Simulation summary

According to r²SCAN, an O atom (bonded to 2 In and 1 Ga at 1.78 to 2.11 Å) in melt-quenched amorphous InGaZnO₄ (quench rate 270 K/ps) (defect-free, quenched sample 7) (remark: such values missed their lab check; a learned potential made the glass) has a nuclear quadrupole coupling constant C_Q of ¹⁷O of 5.04 MHz and an EFG asymmetry parameter η of 0.65.